DFT-PBEsol predicts that Pt3CoSi4 (No. 11) has an electronic density of states near the Fermi level (within about 0.4 eV) of 0.251 states/eV per atom.
DFT-PBE predicts that an arsenic dopant on a phosphorus site (AsP) (site 1 of 2) in Sn4P3 (No. 166) (1/12 substitution) (remark: doubtful) has an electronic density of states near the Fermi level (within about 0.4 eV) of 0.314 states/eV per atom.